Formula & Symmetry & System & Theory & Result \\
\hline
Au2RuY3 & No. 123 & - & WC & density of electronic states g(E) within roughly 0.2 eV on either side of the Fermi level 0.615 states/eV per atom \\
Ga2Ni2Sn & No. 164 & - & DFT (LDA) & density of electronic states g(E) within roughly 0.2 eV on either side of the Fermi level 0.245 states/eV per atom \\
AlFe6Ge & No. 123 & - & DFT-PBEsol & density of electronic states g(E) within roughly 0.2 eV on either side of the Fermi level 0.555 states/eV per atom; DOS spin polarization near EF -54.30 %; Voigt–Reuss–Hill shear modulus 79.24 GPa; modulus of elasticity (Hill average) 210.0 GPa; C11 245.1 GPa; C12 179.9 GPa \\
Co3RuY2 & No. 166 & lattice fixed to that of Sc2RuCo3 & DFT-PBEsol & density of electronic states g(E) within roughly 0.2 eV on either side of the Fermi level 1.103 states/eV per atom; DOS spin polarization near EF -12.50 %; largest atomic spin magnetic moment 0.258 μB \\